First-principles data

the (1-10) NaP15 surface [P-1, no. 2] (terminated by a half-occupied layer of P, with 2 P, 2 P, P, a half-occupied layer of P and 2 P beneath, from the bulk band edges) was studied in HSE06 hybrid DFT, where its electron affinity equals 4.11 eV. Within r2SCAN with HSE06 band edges, a native beryllium interstitial in LiBeP [P4/nmm, no. 129] (Δμ at the growth limit of lowest defect ΔHf) (remark: further charges may be stable) is found to have a formation energy at the VBM for charge state +2 of 0.89 eV, a formation energy at the VBM for charge state +1 of 2.28 eV, a formation energy at the VBM for charge state 0 of 3.86 eV, a formation energy at the VBM for charge state -1 of 5.03 eV and a formation energy at the VBM for charge state -2 of 7.19 eV. The oxygen–oxygen complex (O_As–O_As) in AlAs was studied in HSE06 hybrid DFT (remark: the host may rearrange around O_As–O_As(0)), where its (0/2+) level relative to the valence band maximum equals 0.60 eV and its (0/2+) level's depth below the conduction band minimum equals 1.49 eV. A tin-on-indium substitution in In2TeSe2 [I41md, no. 109] was studied in r2SCAN+rVV10 with HSE06 band edges (remark: further charges may be stable), where its (-/+) level relative to the valence band maximum equals 1.30 eV and its (-/+) level's depth below the conduction band minimum equals 0.90 eV. Within HSE06 hybrid DFT, the (100) Ta2MoO6 surface [C2/m, no. 12] (Mo-terminated, with O beneath, from the bulk band edges) is found to have an electron affinity of 3.49 eV. Within r2SCAN meta-GGA, the (011) RbCON4H surface [P-1, no. 2] (N-terminated, with N and N beneath) is found to have a γ_surf of 0.13 J/m^2. Within PBE0, the hafnium–hafnium complex (Hf_Al–Hf_Al) in alpha-Al2O3 [R-3c, no. 167] (remark: some electrons of Hf_Al–Hf_Al(-3) may be the host's own; some electrons of Hf_Al(-2) may be the host's own) is found to have a pair binding energy for Hf_Al^{2-} + Hf_Al^{-} → (Hf_Al-Hf_Al)^{3-} (energy cost of separating the pair) of 1.95 eV. Within HSE06 hybrid DFT, the (110) ordered Mg0.2Cd0.8S surface [I-4, no. 82] (terminated by a half-occupied layer of S, with Cd, S and Cd beneath, from the bulk band edges) is found to have an electron affinity of 4.79 eV. the (001) Ag2CdSiSe3S surface [Cm, no. 8] (terminated by a half-occupied layer of Ag, with Se beneath, from the bulk band edges) was studied in r2SCAN+rVV10, where its electron affinity equals 4.29 eV. The lanthanum–scandium complex (La_Hf–Sc_Hf) in ordered Hf0.5Zr0.5O2 [Pc, no. 7] (ordered alloy) was studied in r2SCAN meta-GGA (remark: the host may rearrange around La_Hf–Sc_Hf(+1); the host may rearrange around La_Hf–Sc_Hf(0)), where its (0/+) level relative to the valence band maximum equals -0.05 eV. The (0001) surface of BaCo2(AsO4)2 [R-3] (ending in half a plane of Ba over O, from the bulk band edges) was studied in r2SCAN+U, where its electron affinity equals 1.61 eV. Within r2SCAN with HSE06 band edges, a phosphorus-on-silicon substitution in ordered Ge0.75Si0.25O2 [P3221, no. 154] (Δμ at the growth limit of lowest defect ΔHf) (remark: further charges may be stable) is found to have a formation energy at the VBM for charge state +1 of -3.77 eV, a formation energy at the VBM for charge state 0 of 1.15 eV and a formation energy at the VBM for charge state -1 of 7.03 eV.